{"formula": "surface reaction SiF2N(CH3)2(a) → N(CH3)2(a) + SiF2(a) on ZrSi2(021) terminated by Si (cell with c < a < b)", "xc": "harmonic transition-state theory on rev-vdW-DF2", "remark": "this method missed its lab check on barriers", "log10 of the forward rate constant in s⁻¹ (200 °C)": 5.7, "log10 of the forward rate constant in s⁻¹ (300 °C)": 6.8, "log10 of the forward rate constant in s⁻¹ (400 °C)": 7.7, "log10 of the backward rate constant in s⁻¹ (300 °C, per site at unit coverages)": 3.9}
{"formula": "CF3C(O)2CC(CF3)O(a) → CF3C(O)CC(CF3)O(a) + O(a) on the Rh(100) facet", "xc": "harmonic transition-state theory on r2SCAN+rVV10//rev-vdW-DF2", "remark": "the same calculation in rev-vdW-DF2 missed its lab check on barriers", "log10 of the forward rate constant in s⁻¹ (200 °C)": 10.6, "log10 of the forward rate constant in s⁻¹ (300 °C)": 11.1, "log10 of the forward rate constant in s⁻¹ (400 °C)": 11.5, "log10 of the backward rate constant in s⁻¹ (300 °C, per site at unit coverages)": 1.1}
{"formula": "the reaction Ir(C2H4)2(Cp)* + H* → Ir(C2H4)2* + CpH* on Ir(100)", "xc": "harmonic transition-state theory on RPBE//rev-vdW-DF2", "remark": "only an estimate, as no saddle converged", "log10 of the forward rate constant in s⁻¹ (200 °C, per site at unit coverages)": 7.7, "log10 of the forward rate constant in s⁻¹ (300 °C, per site at unit coverages)": 8.5, "log10 of the forward rate constant in s⁻¹ (400 °C, per site at unit coverages)": 9.0}
{"formula": "elementary step AlI2* → AlI* + I* on D0₂₃-type ZrAl3(110) with Al termination", "xc": "harmonic transition-state theory on r2SCAN+rVV10//rev-vdW-DF2", "remark": "the same calculation in rev-vdW-DF2 missed its lab check on barriers", "log10 of the forward rate constant in s⁻¹ (200 °C)": 10.6, "log10 of the forward rate constant in s⁻¹ (300 °C)": 10.9, "log10 of the forward rate constant in s⁻¹ (400 °C)": 11.1, "log10 of the backward rate constant in s⁻¹ (300 °C, per site at unit coverages)": 10.9}
{"formula": "CHCHCCC* → C2H2* + CCC* on Co/Si-terminated CoSi2(110)", "xc": "harmonic transition-state theory on RPBE//rev-vdW-DF2", "remark": "a much lower path may exist", "log10 of the forward rate constant in s⁻¹ (200 °C)": -7.4, "log10 of the forward rate constant in s⁻¹ (300 °C)": -3.7, "log10 of the forward rate constant in s⁻¹ (400 °C)": -1.2, "log10 of the backward rate constant in s⁻¹ (300 °C, per site at unit coverages)": 5.3}
{"formula": "reaction Al(N(CH3)2)(Cp)* → Al(N(CH3)2)* + (Cp)* on Al/Cu-terminated η2-CuAl(001) (axes b < c < a)", "xc": "harmonic transition-state theory on RPBE//rev-vdW-DF2", "log10 of the forward rate constant in s⁻¹ (200 °C)": 6.2, "log10 of the forward rate constant in s⁻¹ (300 °C)": 7.2, "log10 of the forward rate constant in s⁻¹ (400 °C)": 7.9, "log10 of the backward rate constant in s⁻¹ (300 °C, per site at unit coverages)": 7.0}
{"formula": "the reaction AlH(CH3)2Cl* → AlH(CH3)Cl* + CH3* on Al/Ru-terminated RuAl(110)", "xc": "harmonic transition-state theory on rev-vdW-DF2", "remark": "this method missed its lab check on barriers; only an estimate, as no saddle converged; further bonds break past the saddle", "log10 of the forward rate constant in s⁻¹ (200 °C)": 12.3, "log10 of the forward rate constant in s⁻¹ (300 °C)": 12.3, "log10 of the forward rate constant in s⁻¹ (400 °C)": 12.4, "log10 of the backward rate constant in s⁻¹ (300 °C, per site at unit coverages)": 5.2}
{"formula": "the reaction HCOOH* → HCO* + OH* on Ru(0001) precovered with 9.8 O per nm²", "case": "1.02 nm² cell", "xc": "harmonic transition-state theory on rev-vdW-DF2", "remark": "this method missed its lab check on clean surfaces' barriers; the barrier may be too high, as the path starts above the reactants' lowest state; the layer rearranges into a higher form than its reference, and a lower one may exist", "log10 of the forward rate constant in s⁻¹ (200 °C)": 3.4, "log10 of the forward rate constant in s⁻¹ (300 °C)": 4.9, "log10 of the forward rate constant in s⁻¹ (400 °C)": 6.0, "log10 of the backward rate constant in s⁻¹ (300 °C, per site at unit coverages)": 9.6}
{"formula": "surface step CCC* → C2* + C* over Al/Cu-terminated θ-CuAl2(101)", "xc": "harmonic transition-state theory on optB88-vdW//rev-vdW-DF2", "remark": "the same calculation in rev-vdW-DF2 missed its lab check on barriers; the surface itself rearranges", "log10 of the forward rate constant in s⁻¹ (200 °C)": -2.2, "log10 of the forward rate constant in s⁻¹ (300 °C)": 0.5, "log10 of the forward rate constant in s⁻¹ (400 °C)": 2.3, "log10 of the backward rate constant in s⁻¹ (300 °C, per site at unit coverages)": 4.2}
{"formula": "CoH(PF3)3* fragmentation step giving CoH(PF3)2* + PF3* on an Co(0001) slab", "xc": "harmonic transition-state theory on optB88-vdW//rev-vdW-DF2", "remark": "the same calculation in rev-vdW-DF2 missed its lab check on barriers", "log10 of the forward rate constant in s⁻¹ (200 °C)": 7.4, "log10 of the forward rate constant in s⁻¹ (300 °C)": 8.3, "log10 of the forward rate constant in s⁻¹ (400 °C)": 8.9, "log10 of the backward rate constant in s⁻¹ (300 °C, per site at unit coverages)": 7.1}
{"formula": "decomposition of surface-bound Ni(PF3) to Ni* and PF3* on Al-terminated NiAl (100)", "xc": "harmonic transition-state theory on r2SCAN+rVV10//rev-vdW-DF2", "remark": "the same calculation in rev-vdW-DF2 missed its lab check on barriers; only an estimate, as no saddle converged", "log10 of the forward rate constant in s⁻¹ (200 °C)": -1.0, "log10 of the forward rate constant in s⁻¹ (300 °C)": 1.5, "log10 of the forward rate constant in s⁻¹ (400 °C)": 3.2, "log10 of the backward rate constant in s⁻¹ (300 °C, per site at unit coverages)": -2.2}
{"formula": "surface reaction SiH(CH3)3(ads) → Si(CH3)3(ads) + H(ads) on Cp-covered Mo(110) (2.3 Cp nm⁻²)", "case": "A = 1.75 nm²", "xc": "harmonic transition-state theory on r2SCAN+rVV10//rev-vdW-DF2", "remark": "the same calculation in rev-vdW-DF2 missed its lab check on clean surfaces' barriers; an adsorbed state may be short-lived; may be too fast, as any rise to the separated fragments isn't counted", "log10 of the forward rate constant in s⁻¹ (200 °C)": 11.7, "log10 of the forward rate constant in s⁻¹ (300 °C)": 11.7, "log10 of the forward rate constant in s⁻¹ (400 °C)": 11.7}
{"formula": "MoOCl* dissociation to MoO* and Cl* on Mo/Si-terminated t-MoSi2(110)", "xc": "harmonic transition-state theory on RPBE//rev-vdW-DF2", "log10 of the forward rate constant in s⁻¹ (200 °C)": -5.8, "log10 of the forward rate constant in s⁻¹ (300 °C)": -2.6, "log10 of the forward rate constant in s⁻¹ (400 °C)": -0.3, "log10 of the backward rate constant in s⁻¹ (300 °C, per site at unit coverages)": 7.7}
{"formula": "the reaction cyclo[C(O)CCH2CH2CHCCH2CH2]* → cyclo[C(O)CCHCH2CHCCH2CH2]* + H* on Pt(111)", "xc": "harmonic transition-state theory on rev-vdW-DF2", "remark": "this method missed its lab check on barriers", "log10 of the forward rate constant in s⁻¹ (200 °C)": 9.3, "log10 of the forward rate constant in s⁻¹ (300 °C)": 10.0, "log10 of the forward rate constant in s⁻¹ (400 °C)": 10.5, "log10 of the backward rate constant in s⁻¹ (300 °C, per site at unit coverages)": 4.3}
{"formula": "reaction Ti(N(CH3)2)2Cl2* → Ti(CH3NCH2)(N(CH3)2)Cl2* + H* on Al-terminated Al3Ti(110) precovered with 17.1 H per nm²", "case": "A = 1.4 nm²", "xc": "harmonic transition-state theory on rev-vdW-DF2", "remark": "this method missed its lab check on clean surfaces' barriers; the layer rearranges into a higher form than its reference, and a lower one may exist; the barrier may be far too high, as the path may not begin at the reactant's lowest pose; the search may have missed a lower arrangement of the layer; the barrier may be too low, as DFT didn't follow the whole path; may be too fast, as any rise to the separated fragments isn't counted", "log10 of the forward rate constant in s⁻¹ (200 °C)": 0.5, "log10 of the forward rate constant in s⁻¹ (300 °C)": 2.6, "log10 of the forward rate constant in s⁻¹ (400 °C)": 4.1}
{"formula": "reaction Hf(CH3O)(MeCp)2N* → Hf(MeCp)2N* + CH3O* on Hf/N-terminated HfN(100)", "xc": "harmonic transition-state theory on optB88-vdW//rev-vdW-DF2", "remark": "the same calculation in rev-vdW-DF2 missed its lab check on barriers", "log10 of the forward rate constant in s⁻¹ (200 °C)": 0.7, "log10 of the forward rate constant in s⁻¹ (300 °C)": 3.0, "log10 of the forward rate constant in s⁻¹ (400 °C)": 4.6}
{"formula": "the reaction SiH3Cl* → SiH2Cl* + H* on Si-terminated IrSi(011) (axes b < a < c) precovered with 7.6 Si per nm²", "case": "1.57 nm² cell", "xc": "harmonic transition-state theory on rev-vdW-DF2", "remark": "this method missed its lab check on clean surfaces' barriers", "log10 of the forward rate constant in s⁻¹ (200 °C)": 9.9, "log10 of the forward rate constant in s⁻¹ (300 °C)": 10.1, "log10 of the forward rate constant in s⁻¹ (400 °C)": 10.4, "log10 of the backward rate constant in s⁻¹ (300 °C, per site at unit coverages)": 3.0, "log10 of the reaction probability per collision from the gas (300 °C)": -1.7}
{"formula": "reaction Si2H6* → 2 SiH3* on Co/Si-terminated CoSi(100) precovered with 3.2 Me-amd per nm²", "case": "1.56 nm² cell, Me-amd: N,N'-dimethylacetamidinate", "xc": "harmonic transition-state theory on optB88-vdW//rev-vdW-DF2", "remark": "the same calculation in rev-vdW-DF2 missed its lab check on clean surfaces' barriers; it may split as it lands; the layer has a lower arrangement that the search missed; the saddle has no imaginary mode on a rigid slab", "log10 of the forward rate constant in s⁻¹ (200 °C)": 9.5, "log10 of the forward rate constant in s⁻¹ (300 °C)": 10.1, "log10 of the forward rate constant in s⁻¹ (400 °C)": 10.5}
{"formula": "the reaction TiCp2* + H* → Ti(Cp)* + CpH* on Si-terminated C49-TiSi2(021) (axes a < c < b)", "xc": "harmonic transition-state theory on optB88-vdW//rev-vdW-DF2", "remark": "the same calculation in rev-vdW-DF2 missed its lab check on barriers; the surface itself rearranges; the saddle is only one stage's, and another may be higher; DFT didn't follow the whole path", "log10 of the forward rate constant in s⁻¹ (200 °C, per site at unit coverages)": 1.6, "log10 of the forward rate constant in s⁻¹ (300 °C, per site at unit coverages)": 3.5, "log10 of the forward rate constant in s⁻¹ (400 °C, per site at unit coverages)": 4.9}
{"formula": "the reaction Si3H8* + Cl* → SiH3SiH2SiH2* + HCl* on Ni/Si-terminated NiSi(111) precovered with 6.9 Cl per nm²", "case": "1.16 nm² cell", "xc": "harmonic transition-state theory on r2SCAN+rVV10//rev-vdW-DF2", "remark": "the same calculation in rev-vdW-DF2 missed its lab check on clean surfaces' barriers; an adsorbed state may be short-lived; the layer rearranges into a higher form than its reference, and a lower one may exist; the surface itself rearranges", "log10 of the forward rate constant in s⁻¹ (200 °C, per site at unit coverages)": 1.8, "log10 of the forward rate constant in s⁻¹ (300 °C, per site at unit coverages)": 3.7, "log10 of the forward rate constant in s⁻¹ (400 °C, per site at unit coverages)": 5.0}
{"formula": "reaction NiCp(NO)* → Ni(NO)* + (Cp)* on Si-terminated NiSi2(111) precovered with 7.8 Cl per nm²", "case": "A = 1.15 nm²", "xc": "harmonic transition-state theory on rev-vdW-DF2", "remark": "this method missed its lab check on clean surfaces' barriers; an adsorbed state may be short-lived; the surface itself rearranges; the layer rearranges into a higher form than its reference, and a lower one may exist; only an estimate, as no saddle converged; may be too fast, as any rise to the separated fragments isn't counted", "log10 of the forward rate constant in s⁻¹ (200 °C)": -1.2, "log10 of the forward rate constant in s⁻¹ (300 °C)": 0.7, "log10 of the forward rate constant in s⁻¹ (400 °C)": 2.0}
{"formula": "elementary step MoO2Cl2* → MoO2Cl* + Cl* on the Si termination of Mo3Si(110) at 17.7 nm⁻² Mo precoverage", "case": "A = 1.35 nm²", "xc": "harmonic transition-state theory on rev-vdW-DF2", "remark": "this method missed its lab check on clean surfaces' barriers; an adsorbed state may be short-lived; it may split as it lands; may be too fast, as any rise to the separated fragments isn't counted", "log10 of the forward rate constant in s⁻¹ (200 °C)": 12.0, "log10 of the forward rate constant in s⁻¹ (300 °C)": 12.1, "log10 of the forward rate constant in s⁻¹ (400 °C)": 12.2}
{"formula": "elementary step Al(CH3)2Cl* → Al(CH3)2* + Cl* on the Al termination of Al3Ta(110) at 5.7 nm⁻² I precoverage", "case": "A = 1.4 nm²", "xc": "harmonic transition-state theory on RPBE//rev-vdW-DF2", "remark": "the layer rearranges into a higher form than its reference, and a lower one may exist; may be too fast, as any rise to the separated fragments isn't counted", "log10 of the forward rate constant in s⁻¹ (200 °C)": 5.0, "log10 of the forward rate constant in s⁻¹ (300 °C)": 6.2, "log10 of the forward rate constant in s⁻¹ (400 °C)": 7.1}
{"formula": "SiH2Cl2* → SiH2Cl* + Cl* over Si-terminated NbSi2(10-12) in the presence of 7.8 CH3O per nm²", "case": "A = 1.53 nm²", "xc": "harmonic transition-state theory on r2SCAN+rVV10//rev-vdW-DF2", "remark": "the same calculation in rev-vdW-DF2 missed its lab check on clean surfaces' barriers; the surface itself rearranges; an adsorbed state may be short-lived; it may split as it lands; the layer rearranges into a higher form than its reference, and a lower one may exist; only an estimate, as no saddle converged; further bonds break past the saddle", "log10 of the forward rate constant in s⁻¹ (200 °C)": -6.1, "log10 of the forward rate constant in s⁻¹ (300 °C)": -3.2, "log10 of the forward rate constant in s⁻¹ (400 °C)": -1.2}